DFT results

magnesium thallium indium chloride (MgTlInCl4) [Cm, no. 8]
functional: HSE06+BSE
binding energy of the lowest direct exciton: 0.783 eV
energy of the lowest bright exciton: 2.920 eV
refractive index at 589 nm with excitons: 2.332

ZnGeSe3 [R-3, no. 148]
functional: MACE-MPA-0 (machine-learned potential)
elastic constant C44: 2.04 GPa
Poisson's ratio (Hill average): 0.350

intermetallic CaLaAg2 [Fm-3m, no. 225]
functional: HSE06 hybrid DFT
lowest optical phonon at the zone centre (negative if imaginary): 55.72 cm⁻¹

intermetallic Hf2TiZr6Ag3 [Cmmm, no. 65]
functional: HSE06 hybrid DFT
calculated band gap: 0.00 eV